At the PBE level, Sc2BiAlO6 [R-3] shows a bulk modulus of 140 GPa.
According to PET-MAD-S 1.6 (machine-learned potential), the (100) surface of Co2NiSi6 [Immm] (5.7 Å film) has a γ_surf of 1.8 J/m2.
In experiments on bulk In (I4/mmm), the band gap is 0 eV (a metal, no gap). According to PBE+rVV10L, a (001) slab of fcc indium (14.4 Å film) has a computed bandgap of 0.0 eV.
According to PBEsol, Hf2Nb2Mo2C5 [Cm] has a lattice constant a of 5.505 Å, a lattice constant b of 9.318 Å, a cell length c of 5.501 Å and an interaxial angle β in the conventional cell of 110.5 degrees.